Task: estimate the r2SCAN on r2SCAN+rVV10 geometries result for the reaction Si-O + H2 → Si-H + H-O of one molecule with one Si-O bond in low-density SiO2 glass (breaking one 1.62 Å bond, chosen for its low saddle-point energy, between an attacked Si with 4 O ligands and a leaving O linking 2 Si at an angle of 129°) (remark: not checked against measurements; the glass is a bond-switching model).
Answer: energy of the unreacted molecule adjacent to the bond vs. the isolated molecule and guest-free glass -0.03 eV

Task: estimate the r2SCAN on r2SCAN+rVV10 geometries result for the reaction Nb-O + H2S → Nb-SH + H-O of one molecule with one Nb-O bond in Nb2O5 in non-crystalline form (a single typical 2.01 Å bond between the attacked Nb (bound to 5 O) and the leaving O (bound to 2 Nb, bond angle 141°)) (remark: not checked against measurements; a learned potential made the glass; other bonds change too; the search is unsure in glasses with a metal).
Answer: energy of the unreacted molecule adjacent to the bond vs. the isolated molecule and guest-free glass 0.36 eV

Task: estimate the rev-vdW-DF2 on r2SCAN+rVV10 geometries result for the reaction Si-C + H2S → Si-SH + H-C of one molecule with one Si-C bond in Si40C44H60 model of a-SiC:H at 42 at% H (one typical bond, r(Si–C) = 1.86 Å, CN(attacked Si) = 1 H + 3 C, CN(leaving C) = 4 Si, θ at C = 95°, 104°, 109° relative to the bond) (remark: not checked against measurements; the glass is a bond-switching model).
Answer: energy of the unreacted molecule adjacent to the bond vs. the isolated molecule and guest-free glass 0.54 eV

Task: estimate the r2SCAN on r2SCAN+rVV10 geometries result for the reaction Y-O + H2 → Y-H + H-O of one molecule with one Y-O bond in Y2O3 in non-crystalline form (one bond chosen for a low-lying TS, d(Y–O) = 2.29 Å, ∠Y–O–Y = 104° and 151° from this bond, 6 O on the attacked Y, 3 Y on the leaving O) (remark: not checked against measurements; a learned potential made the glass; the search is unsure in glasses with a metal).
Answer: energy of the unreacted molecule adjacent to the bond vs. the isolated molecule and guest-free glass 0.34 eV

Task: estimate the r2SCAN on r2SCAN+rVV10 geometries result for the reaction Zn-O + H2O → Zn-OH + H-O of one molecule with one Zn-O bond in ZnSnO3 in non-crystalline form (local environment of one typical 2.06 Å bond: 4 O around the attacked Zn, 3 Zn and 1 Sn around the departing O, with angles of 86°, 109° and 118° to the bond at the latter) (remark: not checked against measurements; a learned potential made the glass; other bonds change too; the search is unsure in glasses with a metal).
Answer: energy of the unreacted molecule adjacent to the bond vs. the isolated molecule and guest-free glass 0.95 eV

Task: estimate the PBE0-D3(BJ) on r2SCAN+rVV10 geometries result for the reaction Si-H + HBr → Si-Br + H2 of one molecule with one Si-H bond in a-Si:H (10% H, H12Si108 cell) (low-product site with a 1.5 Å Si–H bond, target Si bound to 1 H and 3 Si, leaving H bound to 1 Si) (remark: not checked against measurements; a learned potential made the glass; some cells of the glass have a lower form).
Answer: energy of the unreacted molecule adjacent to the bond vs. the isolated molecule and guest-free glass 0.09 eV

Task: estimate the r2SCAN on r2SCAN+rVV10 geometries result for the reaction Si-O + HBr → Si-Br + H-O of one molecule with one Si-O bond in amorphous Si36F8O68 representing fluorosilicate glass (SiOF) with 7 at.% F (a single typical 1.62 Å bond between the attacked Si (bound to 4 O) and the leaving O (bound to 2 Si, bond angle 142°)) (remark: not checked against measurements; the glass is a bond-switching model).
Answer: energy of the unreacted molecule adjacent to the bond vs. the isolated molecule and guest-free glass -0.15 eV

Task: estimate the PBE0-D3(BJ) on r2SCAN+rVV10 geometries result for the reaction Si-N + H2 → Si-H + H-N of one molecule with one Si-N bond in Hf2Si2O5N2 in non-crystalline form (at one 1.74 Å bond picked as typical, with the attacked Si bonded to 1 O and 3 N, and the leaving N to 2 Si and 1 Hf at angles of 91° and 138° to the bond) (remark: not checked against measurements; a learned potential made the glass; the search is unsure in glasses with a metal).
Answer: energy of the unreacted molecule adjacent to the bond vs. the isolated molecule and guest-free glass -0.25 eV

Task: estimate the r2SCAN on r2SCAN+rVV10 geometries result for the reaction Si-O + H2S → Si-SH + H-O of one molecule with one Si-O bond in Si32P4O74 model of phosphosilicate glass with one phosphorus atom per eight silicon atoms (site selected for a low-lying product state, Si–O distance 1.63 Å, first shell of 4 O for the attacked Si and 2 Si for the leaving O, Si–O–Si = 137°) (remark: not checked against measurements; the glass is a bond-switching model).
Answer: energy of the unreacted molecule adjacent to the bond vs. the isolated molecule and guest-free glass -0.16 eV

Q: What does rev-vdW-DF2 on r2SCAN+rVV10 geometries give for the reaction In-O + NH3 → In-NH2 + H-O of one molecule with one In-O bond in amorphous In2O3 (at one 2.1 Å bond picked for a low transition state, with the attacked In bonded to 5 O, and the leaving O to 4 In at angles of 109°, 122° and 123° to the bond) (remark: not checked against measurements; a learned potential made the glass; other bonds change too; the search is unsure in glasses with a metal; includes a lasting rearrangement of the glass)?
A: The energy of the unreacted molecule adjacent to the bond vs. the isolated molecule and guest-free glass is 1.01 eV.

Task: estimate the PBE0-D3(BJ) on r2SCAN+rVV10 geometries result for the reaction Si-O + HF → Si-F + H-O of one molecule with one Si-O bond in Y2Si2O7 in non-crystalline form (at one 1.57 Å bond between the attacked Si (bonded to 4 O) and the leaving O (bonded to 1 Si and 2 Y, at 125° and 140° to the bond), selected for its low transition state) (remark: not checked against measurements; a learned potential made the glass; other bonds change too; the search is unsure in glasses with a metal).
Answer: energy of the unreacted molecule adjacent to the bond vs. the isolated molecule and guest-free glass -0.13 eV

Task: estimate the PBE0-D3(BJ) on r2SCAN+rVV10 geometries result for the reaction Si-O + NH3 → Si-NH2 + H-O of one molecule with one Si-O bond in amorphous SiO_x (x = 1.5) in a supercell of composition Si44O66 (one reaction site chosen for its low-lying saddle point, scissile bond 1.64 Å, target Si with a first shell of 3 O and 1 Si, leaving O shared by 2 Si at an angle of 141°) (remark: not checked against measurements; the glass is a bond-switching model).
Answer: energy of the unreacted molecule adjacent to the bond vs. the isolated molecule and guest-free glass -0.49 eV